Within r2SCAN, Sc3RhIn2Al3 (space group P-62m) is found to have a ratio of absorption cross-section to particle volume for a small sphere suspended in water at wavelengths of 400 to 700 nm of 15 μm²/μm³ and a ratio of absorption cross-section to particle volume for a small sphere suspended in water at wavelengths of 700 to 1350 nm of 5.6 μm²/μm³.

Within r2SCAN, YHf2Cu6 (space group P6/mmm) is found to have a ratio of absorption cross-section to particle volume for a small sphere suspended in water at wavelengths of 400 to 700 nm of 22 μm²/μm³ and a ratio of absorption cross-section to particle volume for a small sphere suspended in water at wavelengths of 700 to 1350 nm of 4.2 μm²/μm³.

Within r2SCAN, NiGa4 (space group Im-3m) is found to have a ratio of absorption cross-section to particle volume for a small sphere suspended in water at wavelengths of 400 to 700 nm of 16 μm²/μm³ and a ratio of absorption cross-section to particle volume for a small sphere suspended in water at wavelengths of 700 to 1350 nm of 2.3 μm²/μm³.

Within r2SCAN, LaMgPd2Ga2 (space group P-3m1) is found to have a ratio of absorption cross-section to particle volume for a small sphere suspended in water at wavelengths of 400 to 700 nm of 27 μm²/μm³ and a ratio of absorption cross-section to particle volume for a small sphere suspended in water at wavelengths of 700 to 1350 nm of 5.6 μm²/μm³.

NiCuSn2 (space group Pmma) was studied in r2SCAN, where its ratio of absorption cross-section to particle volume for a small sphere suspended in water at wavelengths of 400 to 700 nm equals 15 μm²/μm³ and its ratio of absorption cross-section to particle volume for a small sphere suspended in water at wavelengths of 700 to 1350 nm equals 3.8 μm²/μm³.

Within r2SCAN, Hf4InSn (space group Cmmm) is found to have a ratio of absorption cross-section to particle volume for a small sphere suspended in water at wavelengths of 400 to 700 nm of 12 μm²/μm³ and a ratio of absorption cross-section to particle volume for a small sphere suspended in water at wavelengths of 700 to 1350 nm of 3.8 μm²/μm³.

Within r2SCAN, Pt8Cu2Sb (space group C2/m) is found to have a ratio of absorption cross-section to particle volume for a small sphere suspended in water at wavelengths of 400 to 700 nm of 15 μm²/μm³ and a ratio of absorption cross-section to particle volume for a small sphere suspended in water at wavelengths of 700 to 1350 nm of 3.3 μm²/μm³.

La3Y2ScTe6 (space group C2/m) was studied in r2SCAN+rVV10, where its ratio of absorption cross-section to particle volume for a small sphere suspended in water at wavelengths of 400 to 700 nm equals 21 μm²/μm³ and its ratio of absorption cross-section to particle volume for a small sphere suspended in water at wavelengths of 700 to 1350 nm equals 21 μm²/μm³.